Calculated properties

Within r²SCAN+rVV10, Sr4SiAs4 (P-43n) is found to have a ΔHf of -1.24 eV atom⁻¹.
The (0 0 1) surface of Pd3Pt2 intermetallic (I4/mmm) was studied in GGA-PBEsol, where its surface energy γ equals 1.94 J/m^2.